Calculated properties

| Formula | Case | Functional | Remark | Result |
|---|---|---|---|---|
| Cl-terminated Si(100)-(2×1) (one Cl per dimer atom) | one impact of a neutral 75 eV Ar atom, perpendicular incidence, impact site 0.1 Å from the centre of the largest hollow among the top atoms, path missing Si (1.2 Å below the top) by 1.90 Å and Si (2.5 Å below the top) by 0.15 Å, slab temperature 0 K, at the time of peak projectile force | r2SCAN molecular dynamics | one trajectory, not a mean | force on the incident particle 114.5 eV/Å; separation between the projectile and its nearest Si neighbour 1.27 Å; instantaneous projectile kinetic energy 18.90 eV |
| fluorinated monoclinic HfO2(-111), with 18.3 F per nm², after adding 3.1 HF per nm² | one impact of a neutral 25 eV Ar atom, at the instant of maximum force on the projectile, normal incidence onto a 0 K slab, aimed 0.1 Å from the highest Hf, flight line 0.82 Å from F (1.7 Å above the top) and 0.10 Å from Hf (at the top) | r2SCAN molecular dynamics | one trajectory, not a mean | force on the incident particle 23.0 eV/Å; separation between the projectile and its nearest F neighbour 1.64 Å; depth of the incident particle beneath the highest host atom (negative when above) -2.85 Å |
| bare non-crystalline InGaZnO4 | one impact of a neutral 5 eV F atom, incidence along the normal, b = 1.69 Å to O at the top and b = 0.10 Å to In at depth 1.2 Å below the top, aimed 0.1 Å from the highest In atom, slab at 0 K, when the force on the projectile is greatest | r2SCAN molecular dynamics | one trajectory, not a mean; a learned potential made the glass | force on the incident particle 27.5 eV/Å; separation between the projectile and its nearest In neighbour 1.55 Å; depth of the incident particle beneath the highest host atom (negative when above) -0.36 Å |
| Mo(110)-(2×1)-O, 0.5 ML O in threefold hollow sites | one impact of a neutral 25 eV Kr atom, incident along the normal, on a line that passes 0.97 Å from Mo 0.1 Å below the top and 1.70 Å from Mo at the top, slab at 0 K, at the moment of the greatest force on the projectile | r2SCAN molecular dynamics | one trajectory, not a mean | force on the incident particle 36.5 eV/Å; separation between the projectile and its nearest Mo neighbour 1.80 Å; depth of the incident particle beneath the highest host atom (negative when above) -1.29 Å; instantaneous projectile kinetic energy 10.11 eV |